First-principles data

Within transition-state theory on PBEsol with r2SCAN+rVV10's prefactor, a single adatom of Ni at a step of type A (square microfacet) on Ir(111) (remark: the same calculation in r2SCAN+rVV10 missed its lab check on barriers; functionals disagree on its spin) is found to have a step-edge diffusion hop rate per path along the lower side of the step at 25 °C of 0.012 s⁻¹, a step-edge diffusion hop rate per path along the lower side of the step at 100 °C of 11 s⁻¹, a step-edge diffusion hop rate per path along the lower side of the step at 250 °C of 27000 s⁻¹ and a step-edge diffusion hop rate per path along the lower side of the step at 400 °C of 2e+06 s⁻¹.

Within transition-state theory on r2SCAN+rVV10 with PBEsol's prefactor, a single Co adatom at a close-packed step on vicinal Pd(100) (remark: this method missed its lab check on barriers; the slab's magnetism may be an artefact) is found to have a step-edge diffusion hop rate per path along the lower side of the step at 25 °C of 280 s⁻¹, a step-edge diffusion hop rate per path along the lower side of the step at 100 °C of 33000 s⁻¹, a step-edge diffusion hop rate per path along the lower side of the step at 250 °C of 7.6e+06 s⁻¹ and a step-edge diffusion hop rate per path along the lower side of the step at 400 °C of 1.5e+08 s⁻¹.